* gaseous CH2FO, name: fluoromethoxy radical: ωB97X-D3(BJ) carbon–fluorine distance 1.384 angstrom, internuclear distance of the C–H bond 1.107 angstrom, carbon–oxygen distance 1.315 angstrom
* gaseous CFClBr2⁻, doublet, anion of: dibromochlorofluoromethane: ωB97X-D3(BJ) carbon–fluorine distance 1.342 angstrom, carbon–chlorine distance 1.770 angstrom, shortest center-to-ligand C-Br distance 1.958 angstrom, longest C–Br distance from the central atom to a ligand 2.613 angstrom, θ(Br–C–Br) 114 degrees, minimum bond angle θ(Br–C–Cl) 110 degrees
* gaseous FCN, name: cyanogen fluoride: ωB97X-D3(BJ) carbon–fluorine distance 1.266 angstrom, carbon–nitrogen distance 1.149 angstrom, fluorine–carbon–nitrogen angle 180 degrees
* gaseous CFBr2I⁺, doublet, cation of: dibromofluoroiodomethane: ωB97X-D3(BJ) carbon–fluorine distance 1.313 angstrom, shortest center-to-ligand C-Br distance 1.872 angstrom, longest C–Br distance from the central atom to a ligand 1.942 angstrom, carbon–iodine distance 2.158 angstrom, θ(Br–C–Br) 115 degrees, minimum bond angle θ(Br–C–F) 111 degrees
* gaseous CF3I⁺, doublet, cation of: trifluoroiodomethane: ωB97X-D3(BJ) distance from the carbon centre to a ligand fluorine atom 1.296 angstrom, carbon–iodine distance 2.311 angstrom, smallest F–C–F bond angle 113 degrees, maximum bond angle θ(F-C-F) 114 degrees, minimum bond angle θ(F–C–I) 103 degrees, maximum bond angle θ(F-C-I) 106 degrees
* gaseous CFClBr2, name: dibromochlorofluoromethane: ωB97X-D3(BJ) carbon–fluorine distance 1.342 angstrom, carbon–chlorine distance 1.752 angstrom, distance from the carbon centre to a ligand bromine atom 1.924 angstrom, θ(Br–C–Br) 110 degrees, bromine–carbon–chlorine angle 111 degrees, bromine–carbon–fluorine angle 108 degrees
* gaseous CFCl2Br⁺, doublet, in loosely held pieces, cation of: bromodichlorofluoromethane: ωB97X-D3(BJ) carbon–fluorine distance 1.265 angstrom, distance between the closest pair of carbon and chlorine atoms 1.628 angstrom, carbon–bromine distance 3.306 angstrom
* gas-phase abstraction from TaF5 by CH3 to form TaF4 and CH3F: ωB97X-D3(BJ) length of the newly formed C–F bond in the second product 1.39 angstrom, Mayer bond index for the C-F bond formed in the second product 0.86, Hirshfeld charge on C in the second product -0.01 e
* gaseous CF, name: carbon monofluoride: ωB97X-D3(BJ) carbon–fluorine distance 1.274 angstrom
* gaseous CFI2, name: fluorodiiodomethyl radical: ωB97X-D3(BJ) carbon–fluorine distance 1.330 angstrom, distance from the carbon centre to a ligand iodine atom 2.066 angstrom, fluorine–carbon–iodine angle 114 degrees, θ(I–C–I) 119 degrees
* gaseous CF2I, name: difluoroiodomethyl radical: ωB97X-D3(BJ) distance from the carbon centre to a ligand fluorine atom 1.322 angstrom, carbon–iodine distance 2.102 angstrom, θ(F–C–F) 110 degrees, fluorine–carbon–iodine angle 115 degrees
* gaseous CFCl⁺, doublet, cation of: chlorofluoromethylene: ωB97X-D3(BJ) carbon–fluorine distance 1.229 angstrom, carbon–chlorine distance 1.586 angstrom, chlorine–carbon–fluorine angle 129 degrees
* gaseous CF4, name: carbon tetrafluoride: ωB97X-D3(BJ) distance from the carbon centre to a ligand fluorine atom 1.324 angstrom, θ(F–C–F) 109 degrees